First-principles data

According to transition-state theory on r2SCAN+rVV10, the reaction O-[C3H9Si]* + Ni(dmap)2 → O-Ni(dmap)* + [C3H9Si]dmap (Ni(dmap)2 = bis(1-dimethylamino-2-propoxo)nickel) at a full inhibitor layer of (dimethylamino)trimethylsilane (bound by SiMe3(NMe2) + H* → SiC3H9* + C2H7N; 2.8 per nm²), less one molecule per cell, on amorphous SiO2 film surface with an areal OH density of 4.1/nm² (A = 1.45 nm², P = 10 Pa) (remark: not checked against measurements; its electronic state is in doubt; one patch of a glass that a learned potential made; the slab has a lower form; with estimated vibrations) has a log₁₀ of the net reaction rate per surface site (s⁻¹) at 150 °C, side reactions ignored of -28.2, a log₁₀ of the net reaction rate per surface site (s⁻¹) at 250 °C, side reactions ignored of -23.9 and a log₁₀ of the net reaction rate per surface site (s⁻¹) at 350 °C, side reactions ignored of -20.9.
At the transition-state theory on ωB97M-V//r2SCAN+rVV10 level, the reaction Hf(NMe2)4 → HfC8H24N4(H)* (in which the surface's O-H bond parts, with what it took from the surface in brackets; Hf(NMe2)4 = tetrakis(dimethylamido)hafnium) at a full inhibitor layer of 1-hexyne (bound by BuCCH + OH* → C6H9* + H2O; 5.0 per nm²) on amorphous HfO2 with 6.7 OH per nm² (1.19 nm² cell, gas at 10 Pa) (remark: not checked against measurements; a higher saddle may lie on the way; a product has no bond to the surface, and might desorb; an unconfirmed saddle; one patch of a glass that a learned potential made; the inhibitors move aside, over an unknown barrier; the product can fall back, so it assumes a further step that takes 1 s; with estimated vibrations) shows a log₁₀ of the net reaction rate per surface site (s⁻¹) at 150 °C, side reactions ignored of -40.5, a log₁₀ of the net reaction rate per surface site (s⁻¹) at 250 °C, side reactions ignored of -36.7 and a log₁₀ of the net reaction rate per surface site (s⁻¹) at 350 °C, side reactions ignored of -34.2.
According to transition-state theory on rev-vdW-DF2//r2SCAN+rVV10, the reaction MoO2(acac)2 → MoO(acac)2* + O* (MoO2(acac)2 = bis(acetylacetonato)dioxomolybdenum) at a full inhibitor layer of (dimethylamino)trimethylsilane (bound by SiMe3(NMe2) → SiC5H14N* + ½ H2; 2.0 per nm²) on W(110) (clean surface) (A = 1.48 nm², P = 10 Pa) (remark: not checked against measurements; the inhibitors move aside, over an unknown barrier; with estimated vibrations) has a log₁₀ of the net reaction rate per surface site (s⁻¹) at 150 °C, side reactions ignored of 2.7, a log₁₀ of the net reaction rate per surface site (s⁻¹) at 250 °C, side reactions ignored of 4.0 and a log₁₀ of the net reaction rate per surface site (s⁻¹) at 350 °C, side reactions ignored of 3.2.
According to transition-state theory on optB88-vdW//r2SCAN+rVV10, the reaction Ru(tmm)(CO)3 → C7H5O3Ru* + H* (by C-H scission; Ru(tmm)(CO)3 = tricarbonyl(trimethylenemethane)ruthenium) at a full inhibitor layer of butyl(dimethylamino)dimethylsilane (bound by SiMe2(nBu)(NMe2) → SiC8H20N* + ½ H2; 1.9 per nm²) on Ru(0001) (clean surface) (A = 1.57 nm², P = 10 Pa) (remark: not checked against measurements; a higher saddle may lie on the way; from a constrained structure, not a true saddle; no path to this product was searched; the inhibitors move aside, over an unknown barrier; the rate leaves out the wait in a deeper state, so may be far too fast; the top may be a constrained point on the way into the layer; with estimated vibrations) has a log₁₀ of the net reaction rate per surface site (s⁻¹) at 150 °C, side reactions ignored of 1.3, a log₁₀ of the net reaction rate per surface site (s⁻¹) at 250 °C, side reactions ignored of 0.7 and a log₁₀ of the net reaction rate per surface site (s⁻¹) at 350 °C, side reactions ignored of 0.4.
According to transition-state theory on optB88-vdW//r2SCAN+rVV10, the reaction [C4H9S]* + AlHMe2 → Me* + [C4H9S]AlHMe (AlHMe2 = hydridodimethylaluminium) at a full inhibitor layer of butanethiol (bound by BuSH → C4H9S* + ½ H2; 6.1 per nm²) on Cu(111) (clean surface) (A = 1.48 nm², P = 10 Pa) (remark: not checked against measurements; from a constrained structure, not a true saddle; the top may be a constrained point on the way into the layer; with estimated vibrations) has a log₁₀ of the net reaction rate per surface site (s⁻¹) at 150 °C, side reactions ignored of -21.1, a log₁₀ of the net reaction rate per surface site (s⁻¹) at 250 °C, side reactions ignored of -16.9 and a log₁₀ of the net reaction rate per surface site (s⁻¹) at 350 °C, side reactions ignored of -14.0.
At the transition-state theory on optB88-vdW//r2SCAN+rVV10 level, the reaction Mo(CO)6 → Mo(CO)5* + CO* at a full inhibitor layer of methanesulfonic acid (bound by MeSO3H → CH3SO3* + ½ H2; 5.6 per nm²) on clean (100) surface of TiN (A = 1.78 nm², P = 10 Pa) (remark: not checked against measurements; from a constrained structure, not a true saddle; its electronic state is in doubt; the final products' energy is unknown; with estimated vibrations) shows a log₁₀ of the net reaction rate per surface site (s⁻¹) at 150 °C, side reactions ignored of -81.2, a log₁₀ of the net reaction rate per surface site (s⁻¹) at 250 °C, side reactions ignored of -66.1 and a log₁₀ of the net reaction rate per surface site (s⁻¹) at 350 °C, side reactions ignored of -55.8.